Simulation summary

Task: estimate the LAK with a full core hole on r²SCAN geometries result for an O atom (neighbours In at 2.14 Å (which has 5 O), In at 2.24 Å (6 O), In at 2.26 Å (5 O), In at 2.30 Å (6 O)) in amorphous 2:1:3 indium-gallium-zinc oxide (defect-free, quenched sample 4, 1 eV broadening, energy scale calibrated to ZnO's measured peak) (remark: not checked against measurements; a learned potential made the glass).
Answer: O K-edge XANES peak height (absolute cross section, peak 1 of 3) 1.33 Mb, peak absorption cross section at the oxygen K edge (2nd peak out of 3) 0.71 Mb and O K-edge XANES intensity at the top of peak 3 of 3 (as a cross section) 0.43 Mb

Q: What does r²SCAN with a full core hole give for an O atom (neighbours Ga at 1.89 Å (which has 4 O), Ga at 1.91 Å (4 O), Ga at 2.01 Å (5 O); 1.68 Å from the defect) at an O vacancy (charge +2; the missing O was bonded to 3 Ga; nearest metals Ga at 1.6 Å, Ga at 2.0 Å, Ga at 2.1 Å, Ga at 3.6 Å and Ga at 3.6 Å) in Ga$_{2}$O$_{3}$ with an amorphous structure (1 eV broadening, energy scale calibrated to ZnO's measured peak) (remark: not checked against measurements; a learned potential made the glass; includes a lasting rearrangement of the glass)?
A: The O K-edge XANES peak height (absolute cross section, peak 1 of 2) is 1.17 Mb and the peak absorption cross section at the oxygen K edge (2nd peak out of 2) is 0.53 Mb.

Task: estimate the r²SCAN with half a core hole result for an O atom (neighbours In at 2.08 Å (which has 4 O), In at 2.26 Å (4 O), In at 2.26 Å (6 O); 2.29 Å from the defect) at an O vacancy (charge 0; the missing O was bonded to 4 In; nearest metals In at 1.8 Å, In at 1.9 Å, In at 2.3 Å, In at 2.8 Å and Zn at 3.8 Å) in amorphous 3:1:1 indium-gallium-zinc oxide (1 eV broadening, energy scale calibrated to ZnO's measured peak) (remark: not checked against measurements; a learned potential made the glass; the structure isn't a minimum in HSE06; includes a lasting rearrangement of the glass).
Answer: O K-edge XANES peak height (absolute cross section, peak 1 of 3) 0.74 Mb, peak absorption cross section at the oxygen K edge (2nd peak out of 3) 0.93 Mb and O K-edge XANES intensity at the top of peak 3 of 3 (as a cross section) 0.78 Mb

Q: What does r²SCAN with half a core hole give for an O atom (neighbours Zn at 2.06 Å (which has 5 O), In at 2.10 Å (6 O), Zn at 2.12 Å (5 O), In at 2.21 Å (6 O)) in amorphous InGaZnO$_{4}$ quenched at 270 K/ps (defect-free, quenched sample 6, 1 eV broadening, energy scale calibrated to ZnO's measured peak) (remark: not checked against measurements; a learned potential made the glass)?
A: The O K-edge XANES peak height (absolute cross section, peak 1 of 3) is 0.92 Mb, the peak absorption cross section at the oxygen K edge (2nd peak out of 3) is 1.05 Mb and the O K-edge XANES intensity at the top of peak 3 of 3 (as a cross section) is 0.50 Mb.